Ru(0001) with 6.0 Cl per nm² on its terrace, etch step *RuCl + *Cl → RuCl2(g) (the Ru is an adatom, and takes Cl from the terrace), 1.01 nm² cell / r2SCAN+rVV10 / Bader charge of the reacting Cl atom at the transition state -0.47 e